DFT results

crystal, system, theory, remark, mean energy of the minority-spin Ce f level in the conduction band (above the valence band edge) [eV], bottom of the minority-spin Ce f level in the conduction band (above the valence band edge) [eV], top of the minority-spin Ce f level in the conduction band (above the valence band edge) [eV], filling of the minority-spin Ce f level in the conduction band [%], share on Ce of the minority-spin Ce f level in the conduction band [%]
α-Ga2O3 (R-3c) with Ce on 3.12% of the Ga sites (1.3×10²¹ cm⁻³), "periodic array of neutral dopants, at the undoped r2SCAN lattice, no spin-orbit coupling", TASK on r2SCAN geometries, "not checked against measurements; dopant states pin the Fermi level, so the carrier count is an estimate", 6.91, 6.65, 7.43, 0.0, 88